First-principles data

PBEsol on HSE06 geometries gives the H_i–Cl_O complex in monoclinic ZrO2 (charge +1, spin 1/2, on the O site with 3 Zr at a mean 2.09 Å, about C1 symmetry, nucleus: Cl with 3 Zr at 2.44 to 2.64 Å and 4 O at 2.65 to 2.81 Å, part of the defect, 2.44 Å from the atom with the most spin) (remark: this charge is never the stable one; the isotropic part lacks core polarization; in a test radical the isotropic part was over 25% off the all-electron value) an isotropic ³⁵Cl hyperfine coupling a of -1.70 MHz and an axial ³⁵Cl hyperfine coupling b (A∥ = a + 2b) of 0.87 MHz.